{"compound": "dissociation of aqueous [Cd(C₃H₄N₂)(H₂O)₅]²⁺ into [Cd(C₃H₃N₂)(H₂O)₅]⁺ and H⁺", "system": "ligand, in any protonation state: pyrazole", "method": "ωB97M-V/SMD//B3LYP-D4 with 12 explicit outer waters", "remark": "this method missed its lab check; the method's mean absolute error on like measurements is 1.6 log units", "pK_a at 25 °C": 10.1, "standard reaction Gibbs energy at 25 °C [kJ mol⁻¹]": 57.7}